Computed values

At the PET-OMat-S (machine-learned potential) level, Sr₃SeTe₂ (P6̄m2) shows an elastic tensor component C44 of 19.53 GPa, a ν_H of 0.260, a polycrystalline longitudinal elastic wave velocity v_l of 3.606 km/s, a shear sound speed (polycrystalline) of 2.054 km/s and an elastic-constant Debye temperature T_D of 205.9 K.